{"compound": "HgZnSe2", "space_group": "R3m", "system": "+1% biaxial strain in the (0001) plane", "method": "PBEsol", "mean atomic volume [Å³/atom]": 25.8}
{"compound": "AlLaFe2O6", "space_group": "R3", "method": "mBJ", "largest local magnetic moment (spin contribution) [μB]": 3.991}
{"compound": "SnCSi2O8", "space_group": "C2", "system": "ε_biax = +3% in the (010) plane", "method": "PBE", "calculated min. direct gap [eV]": 2.886}
{"compound": "ordered Na0.5Li0.5Ta0.5Nb0.5O3", "space_group": "R3", "system": "ε_biax = +2% in the (10-10) plane", "method": "mBJ", "calculated min. direct gap [eV]": 3.974}
{"compound": "rubidium iodide (RbI)", "space_group": "P63/mmc", "system": "P = 1 GPa", "method": "PBE", "C33 [GPa]": 23.87, "C44 [GPa]": 9.60}
{"compound": "SrPbTiSnO6", "space_group": "Pmm2", "method": "LDA", "mass density [g/cm^3]": 7.402, "mean nearest-neighbour (NN) spacing [angstrom]": 2.046, "a [angstrom]": 5.557, "unit-cell edge length b [angstrom]": 5.566, "lattice parameter c [angstrom]": 4.043, "average distance from the Pb site to its 12 nearest neighbors [angstrom]": 2.836}
{"compound": "Ba3HfTi2O9", "space_group": "Pmm2", "system": "+1.2% biaxial strain in the (100) plane", "method": "PBE", "longest center-to-vertex distance in the Ba coordination polyhedron [angstrom]": 3.060, "strain perpendicular to the (100) plane [%]": -0.704}
{"compound": "NaLiS", "space_group": "P63/mmc", "method": "PBE", "me* [m_e]": 0.30}
{"compound": "ordered Ge0.8Si0.2", "space_group": "Imma", "system": "ε_biax = -2% in the (010) plane", "method": "GFN1-xTB (tight binding)", "E_strain [meV per atom]": 7.892, "average in-plane stress (tensile positive) [GPa]": -2.515}
{"compound": "ordered Zn2Sn0.5Si0.5O4", "space_group": "I-4", "method": "r2SCAN", "calculated energy band gap [eV]": 2.31}
{"compound": "Mo2As2O", "space_group": "R-3m", "system": "uniaxially strained by +3% along [0001], zero transverse strain", "method": "PET-MAD-S 1.6 (machine-learned potential)", "E_strain [meV per atom]": 7.935, "longitudinal stress in uniaxial tension (+) or compression (−) [GPa]": 3.766}
{"compound": "CoZnV2O7", "space_group": "C2", "method": "PBE+U", "a [angstrom]": 7.695, "unit-cell edge length b [angstrom]": 8.388, "lattice parameter c [angstrom]": 10.27, "conventional-cell β [degrees]": 111.7}